[r2SCAN meta-GGA] ZrTaN (P4/nmm): bulk modulus = 225 GPa
[r2SCAN meta-GGA] rhombohedral Ca3GdTe4 (R-3m, No. 166): bulk modulus = 45 GPa
[r2SCAN+rVV10] hexagonal BaAl2O4 (P6_322, No. 182): bulk modulus = 97 GPa
[r2SCAN meta-GGA] tetragonal Sr5Ag2O8 (I4/mmm, No. 139): bulk modulus = 99 GPa
[r2SCAN meta-GGA] tetragonal Li2SrSiO4 (I-42m, No. 121): bulk modulus = 99 GPa
[r2SCAN+rVV10] cubic ordered Hg0.75Zn0.25S (P-43m, No. 215): bulk modulus = 66 GPa
[r2SCAN meta-GGA] tetragonal Ag2MgSiSe4 (I-4, No. 82): bulk modulus = 53 GPa
[r2SCAN+rVV10] beta-BaZn2As2 (I4/mmm, No. 139): bulk modulus = 58 GPa